First-principles data

Task: estimate the HSEsol result for beta-WO3 in Pbcn, no. 60.
Answer: magnetization M 0.00 μB/atom

Task: estimate the DFT-r2SCAN result for a (11-21)-oriented surface of ScFeOs2Al2 in P-3m1, no. 164.
Answer: surface energy per unit area 2.20 J/m2

Task: estimate the r2SCAN+U result for NiHfTiO5 in Pnma, no. 62.
Answer: density 6.19 g/cc and energy above the lowest-energy combination of other phases 86 meV per atom

Task: estimate the r2SCAN+U result for CsLiCu2Si4O12 in C2/m.
Answer: modulus of rigidity (G) 41 GPa and Young's modulus 103 GPa

Q: What does DFT-PBEsol give for Pt3Ga2Te2 in R-3m?
A: The magnetization M is 0.00 μB/atom.

Task: estimate the DFT-r2SCAN result for FeCoSn2 in P2/m, no. 10.
Answer: site magnetic moment (max.) 2.83 μB, μ_0M 0.00 T, abs(P(E_F)) 0.00 % and lowest energy among non-FM spin configurations, referenced to FM -23 meV per magnetic atom

Task: estimate the DFT-r2SCAN result for Cu2V6O15 in P-1, no. 2 (remark: the magnetic order is undecided).
Answer: magnetization M 0.03 μB/atom

Q: What does r2SCAN+rVV10 give for Na2Th2Ir5Si5 in P4/mmm, no. 123?
A: The magnetization M is 0.00 μB/atom.

Q: What does DFT-r2SCAN give for MgTi3Zn2Ga10 in P4/mmm, no. 123?
A: The bulk modulus B_0 is 99 GPa.

Task: estimate the DFT-r2SCAN result for a (100)-oriented surface of TlInF4 in Pbcm, no. 57.
Answer: surface energy per unit area 0.15 J/m2

Task: estimate the DFT-HSE06 result for Cs2HfO3 in Cmcm, no. 63.
Answer: volume per atom 21.7 Å^3/atom

Task: estimate the r2SCAN+U result for Sr4MgV3O13 in P21/m, no. 11.
Answer: density 3.95 g/cc and energy above the lowest-energy combination of other phases 83 meV per atom

Task: estimate the DFT-r2SCAN result for Sc5PS4 in Immm, no. 71.
Answer: magnetization M 0.00 μB/atom

Q: What does HSE06 with spin-orbit coupling where it matters, at 300 K give for Zn5BeGa2Al10O24 in C2, no. 5 (carriers: electrons)?
A: The electron density-of-states effective mass (HSE06) is 0.40 m₀.

Task: estimate the a hydrogen-like model (on r2SCAN's band mass) result for the point defect Va_Cu in CuHgBe2InTe5 in C2221, no. 20 (remark: a hydrogen-like estimate).
Answer: acceptor CTL w.r.t. VBM 0.03 eV and deepest defect transition level, from the nearer of the VBM and CBM 0.03 eV

Q: What does DFT-r2SCAN give for a (001)-oriented surface of K2InCr2HfS8 in C2/m, no. 12 (slab: large)?
A: The r²SCAN adsorption energy of H is -0.47 eV, the energy of adsorption of OH (r²SCAN meta-GGA) is 0.46 eV and the r²SCAN adsorption energy difference ΔE_H − ΔE_OH is -0.92 eV.